Calculated properties

| formula | space group | system | functional | remark | substitution energy E_sub [eV] |
|---|---|---|---|---|---|
| Ba2ZrTiO6 | Fm-3m | N substituting for O, 1 in 24 | SevenNet-0 (machine-learned potential) | - | 4.92 |
| 1T-HfS2 | P-3m1 | I substituting for S, under -3% of biaxial strain in the (0001) plane, 1 in 18 | DFT (PBE) | doubtful: it includes the strain energy of another functional's geometry | 1.01 |
| rock salt tin arsenide | Fm3̄m, No. 225 | Ge substituting for As, 1 in every 16 substituted | PET-MAD-S 1.6 (machine-learned potential) | - | 0.67 |
| ordered MgS₀.₅Se₀.₅ | P4̄m2, No. 115 | As substituting for Se, 1 in every 8 substituted | BLYP+D3(BJ) | doubtful: it includes the strain energy of another functional's geometry | 3.20 |
| niobium phosphide | I4₁md, No. 109 | Hf substituting for Nb, 1 in every 18 substituted | optB88-vdW | doubtful: it includes the strain energy of another functional's geometry | -0.38 |
| ordered Sn₀.₁₂₅Si₀.₃₇₅Ge₀.₅ | P3m1, No. 156 | Bi substituting for Ge (site 3 of 4), 1 in every 16 substituted | AM05 | doubtful: it includes the strain energy of another functional's geometry | 1.23 |
| Sn₂SSeTe₂ | P3m1, No. 156 | Bi substituting for Te (site 1 of 2), 1 in every 8 substituted | MACE-MPA-0 (machine-learned potential) | doubtful: it includes the strain energy of another functional's geometry | 0.26 |
| wurtzite ZnS | P63mc | Cl substituting for S, 1 in 18 | MACE-MPA-0 (machine-learned potential) | - | -0.01 |
| anti-ThCr2Si2-type BiLa₂O₂ | - | Nd substituting for La, 1 in every 10 substituted | MACE-MPA-0 (machine-learned potential) | - | 0.14 |
| AlCdZr₄C₂ | P6̄m2, No. 187 | Sn substituting for Al, 1-in-4 doping, with -0.75% equibiaxial strain parallel to (0001) | DFT (PBE) | - | -0.79 |
| ordered Si₀.₅Ge₀.₅ | R3̄m, No. 166 | In substituting for Si, 1 in every 14 substituted | DFT-LDA | - | 0.96 |
| AlBP₂ | C2/m, No. 12 | C substituting for P (next to 1 Al, 2 B and 1 P), 1 in every 24 substituted | SevenNet-l3i5 (machine-learned potential) | doubtful: it includes the strain energy of another functional's geometry | 1.76 |
| gallium(III) arsenide | P3m1, No. 156 | Al substituting for Ga, 1 in every 18 substituted | DFT (PBEsol) | doubtful | -0.25 |
| HfZrC2 | R-3m | O substituting for C, 1 in 14 | SCAN | doubtful: it includes the strain energy of another functional's geometry | -4.56 |
| ordered Sn₀.₅Ge₀.₅ | P3̄m1, No. 164 | Sb substituting for Ge, 1 in every 18 substituted | r2SCAN meta-GGA | - | 0.14 |
| TaNbC2 | P-6m2 | Sb substituting for Nb, 1 in 8 | DFT (PBE) | - | 5.44 |